| compound | symmetry | case | theory | N(E) within ~0.2 eV of E_F [states/eV per atom] |
|---|---|---|---|---|
| IrPtSn4 | P4/mmm | (101) surface, 7.4 Å film | BLYP | 0.417 |
| LaAg4Al2 | I4/mmm | - | HSE | 0.338 |